With DFT-r2SCAN, we obtain for neutral Va_Mn (8-fold site) in Ti2WMn3 (No. 123) (supercell of 24 atoms) an average nearest-neighbor outward relaxation at the defect site of -0.049 Å and a maximum host-atom displacement of 0.056 Å.
Calculations on Al substituting for Ge (site 3 of 7) in Ge7C (Pm) (1 in 28) with DFT-r2SCAN yield a lattice parameter a of 6.320 Å, a b-axis lattice constant of 3.770 Å, a c-axis lattice parameter of 6.636 Å, a ⟨dNN⟩ at the dopant site of 1.995 Å and a per-atom volume change ΔV/V0 of -0.213 %.
Calculations on Cr2Nb2C3Si (No. 156) with PBEsol+DMFT yield a largest local d moment surviving at long times in the paramagnet of 1.412 μB and an instantaneous d-shell moment (maximum over sites) of 2.295 μB.
Calculations on Ta4CoAl (P4/mcc) with mBEEF yield a density of states within about 0.4 eV of the Fermi energy of 0.848 states/eV per atom.
With DFT-PBEsol, we obtain for a vanadium-for-Hf substitution in Ti2Hf2MoC5 (No. 166) (1/8 substitution) a density of states within about 0.4 eV of the Fermi energy of 0.277 states/eV per atom.
With MACE-MPA-0 (machine-learned potential), we obtain for RhZn2Al6 (No. 189) (remark: without LO-TO splitting) a highest phonon wavenumber at q = 0 (without LO–TO splitting) of 297 cm-1.
With PET-OMat-S (machine-learned potential), we obtain for WCo2Ni (I4/mmm) a G_VRH of 113.8 GPa, a VRH Young's modulus of 296.6 GPa, an elastic constant C11 of 353.4 GPa, an elastic constant C12 of 202.3 GPa, an elastic constant C13 of 205.1 GPa and an elastic constant C33 of 330.1 GPa.
With DFT-PBEsol, we obtain for the ZrNbMn2(110) surface (No. 123) (t_film = 8.7 Å) a density of states within about 0.2 eV of the Fermi energy of 0.995 states/eV per atom, a spin polarization around the Fermi energy of -44.39 % and a maximum local spin moment of 1.932 μB.
Calculations on a two-dimensional (2D) nanosheet of HfNAt (No. 59) (layer count 2) with r2SCAN+D3(BJ) yield a calculated VBM–CBM gap of 1.52 eV.
Calculations on the TiAuCuIn(110) surface (No. 216) (t_film = 4.5 Å) with DFT-r2SCAN yield an avg. NN distance rNN of 2.659 Å, a distance between the top and bottom atomic planes of the slab of 2.706 Å and a shortest interatomic distance d_min of 2.548 Å.
With DFT-HSE06, we obtain for a (101) film of Hf5AlPb2 (about 7 Å thick, with Ge for the outermost Pb) a work function Φ of 3.61 eV.
With MACE-MPA-0 (machine-learned potential), we obtain for the CaLaO4(010) surface (No. 8) (t_film = 4.0 Å) a surface energy of 0.70 J m-2.
Calculations on neutral S_Te (next to 3 W) in WVS3Te (No. 156) (supercell of 36 atoms) with rVV10 yield a density of states within about 0.4 eV of the Fermi energy of 0.317 states/eV per atom, a spin polarization around the Fermi energy of -32.36 %, a total magnetic moment per cell of 5.027 μB and a maximum local spin moment of 0.777 μB.
With r2SCAN+rVV10, we obtain for neutral Va_Mo (next to 3 S and 3 Se) in TaMoS3Se (No. 156) (supercell of 36 atoms) a density of states within about 0.4 eV of the Fermi energy of 0.496 states/eV per atom.
With DFT (LDA), we obtain for the LaVO4(001) surface (No. 88) (t_film = 11.9 Å) (remark: doubtful: it includes the strain energy of another functional's geometry) a surface energy of 0.83 J m-2.
Calculations on the Nb8Sn(100) surface (No. 139) (t_film = 9.8 Å) with MS-B86bl (remark: doubtful: it includes the strain energy of another functional's geometry) yield a surface energy of 2.61 J m-2.